First-principles data

[r2SCAN+U+rVV10] Cs2CrSnCl6 in I4/mmm: E_f = -1.71 eV/atom
[r²SCAN] Hf-Rh-Pt compound Hf4Rh5Pt in C2/m, No. 12: real dielectric function ε1(633 nm) = 5.4, imaginary part of the dielectric function at 633 nm = 22
[r2SCAN+rVV10] C14H12ClNO3 in P-1, No. 2: H–N nearest-neighbor distance = 1.05 Å, C–H nearest-neighbor distance = 1.08 Å, C–O nearest-neighbor distance = 1.21 Å, C–N nearest-neighbor distance = 1.33 Å, nearest-neighbour C–C distance = 1.35 Å, C–Cl nearest-neighbor distance = 1.74 Å
[r2SCAN+rVV10] K3H2Br3 in C2/m, No. 12: 3p orbital population per K atom (occupied states) = 6.0, centroid of the occupied K 3p PDOS (E_VBM = 0) = -11.57 eV, 1s orbital population per H atom (occupied states) = 1.0, centroid of the occupied H 1s PDOS (E_VBM = 0) = -4.95 eV, 4p orbital population per Br atom (occupied states) = 5.8, centroid of the occupied Br 4p PDOS (E_VBM = 0) = -0.47 eV
[r²SCAN] Ta-Nb-Al compound TaNb12Al3 in Pmmm, No. 47: electronic DOS at the Fermi energy = 1.08 per eV per atom
[r2SCAN shifted to the HSE06 gap] KNiNpS3 (potassium nickel neptunium sulfide) in Cmcm, No. 63: theoretical absorption threshold measured from the band-gap energy = 0.14 eV, absorption threshold for vertical transitions at α = 10 μm⁻¹ = 2.03 eV, η_max of an ideal 0.5 μm thick solar cell (direct transitions only) = 21.5 %
[r²SCAN] GdCo2B2C in I4/mmm, No. 139: relative change in magnetic moment per unit volumetric strain, (dM/M)/(dV/V) = 0.82, bulk modulus of elasticity = 184 GPa
[r²SCAN] CaLuAl3O7 (calcium lutetium aluminum oxide) in P21, No. 4: energy separation ΔE to the next valence band = 0.00 eV
[r²SCAN] Sc3Zn4Ge4 (scandium zinc germanide) in C2/m, No. 12: electronic DOS at the Fermi energy = 0.29 per eV per atom
[r2SCAN shifted to the HSE06 gap] KNaPaF6 (potassium sodium protactinium fluoride) in P-3, No. 147: absorption threshold for vertical transitions at α = 1 μm⁻¹ = 4.12 eV, theoretical absorption threshold measured from the band-gap energy = 0.70 eV, absorption threshold for vertical transitions at α = 10 μm⁻¹ = 7.08 eV, direct optical absorption coefficient α at λ = 589 nm = 0.00 per μm, η_max of an ideal 0.5 μm thick solar cell (direct transitions only) = 0.2 %
[r²SCAN] CaLa2Pd4Ge3 (calcium lanthanum palladium germanide) in P-4m2, No. 115: 4s orbital population per Ge atom (occupied states) = 1.4, normalized first moment of the occupied Ge 4s projected density of states about EF = -8.75 eV, 4p orbital population per Ge atom (occupied states) = 3.0, normalized first moment of the occupied Ge 4p projected density of states about EF = -2.75 eV
[r²SCAN] Ag2ZnIn2S5 (silver zinc indium sulfide) in Cm, No. 8: mh* along b = 0.31 m₀, effective hole mass along the crystallographic c axis = 1.7 m₀
[r²SCAN] Mn2RhSi (manganese rhodium silicide) in I-4m2, No. 119: volume per atom = 13.2 Å^3/atom
[HSE06] KLi2MoF6 in C2: theoretical Eg (direct) = 4.61 eV
[r2SCAN+U] Ta3Mo(PO4)6 in R3, No. 146: shear elastic modulus = 42.6 GPa, modulus of elasticity = 104 GPa, Poisson coefficient = 0.22, crystal density = 4.13 g/cm3, bulk modulus of elasticity = 61.4 GPa, universal anisotropy index A^U = 1.4
[r²SCAN] Y-Ru-Zn compound Y2RuZn in P4/mmm, No. 123: mean net atomic charge of Y from Bader analysis = 1.50 e, mean net atomic charge of Ru from Bader analysis = -1.85 e, mean net atomic charge of Zn from Bader analysis = -1.16 e
[r²SCAN] Ca4ScNb3N8 in R-3m: Fermi-level DOS projected onto Ca 3d orbitals (per eV per Ca atom) = 0.12, Fermi-level DOS projected onto Sc 3d orbitals (per eV per Sc atom) = 0.089, Fermi-level DOS projected onto Nb 4d orbitals (per eV per Nb atom) = 0.65, Fermi-level DOS projected onto N 2p orbitals (per eV per N atom) = 0.10
[r²SCAN] AcOsSi2 in P21/m: mean net atomic charge of Ac from Bader analysis = 1.64 e, mean net atomic charge of Os from Bader analysis = -1.54 e, mean net atomic charge of Si from Bader analysis = -0.05 e
[r²SCAN] YAg2CuF8 (yttrium silver copper fluoride) in P-1, No. 2: relative change in magnetic moment per unit volumetric strain, (dM/M)/(dV/V) = 0.11, bulk modulus of elasticity = 75.0 GPa
[r²SCAN] Fe2Pd3Cu3 in Immm: ωp = 5.35 eV, RMS Fermi velocity = 5.38 ×10⁵ m/s, product of resistivity and mean free path = 11.5 ×10⁻¹⁶ Ω m², ħω_p,min = 4.81 eV, maximum Drude plasma frequency = 6.03 eV, figure of merit ρλ along the optimal transport axis = 9.03 ×10⁻¹⁶ Ω m²
[r²SCAN] Nd4Mg7Ge6 (neodymium magnesium germanide) in C2/m, No. 12: elastic stiffness constant C11 = 127 GPa, elastic stiffness constant C12 = 36.5 GPa, elastic stiffness constant C13 = 24.8 GPa, elastic stiffness constant C22 = 130 GPa, elastic stiffness constant C23 = 39.9 GPa, elastic stiffness constant C33 = 121 GPa
[r²SCAN] Y2Fe5Ni3B2 (yttrium iron nickel boride) in P6mm, No. 183: volume per atom = 12.9 Å^3/atom
[r2SCAN with spin–orbit coupling] BiClF2 in Cmcm, No. 63: spin-splitting energy ΔE (VB) = 0.00 meV, valence-band spin-splitting strength αv = 0.00 eV Å, spin splitting of the conduction band = 0.00 meV, conduction-band spin-splitting coefficient α = 0.00 eV Å
[r2SCAN+rVV10] AuInZrTe3 (gold indium zirconium telluride) in Cmcm, No. 63: Fermi-level DOS projected onto Au 5d orbitals (per eV per Au atom) = 0.030, Fermi-level DOS projected onto In 5s orbitals (per eV per In atom) = 0.011, Fermi-level DOS projected onto In 5p orbitals (per eV per In atom) = 0.038, Fermi-level DOS projected onto Zr 4d orbitals (per eV per Zr atom) = 0.34, Fermi-level DOS projected onto Te 5s orbitals (per eV per Te atom) = 0.002, Fermi-level DOS projected onto Te 5p orbitals (per eV per Te atom) = 0.058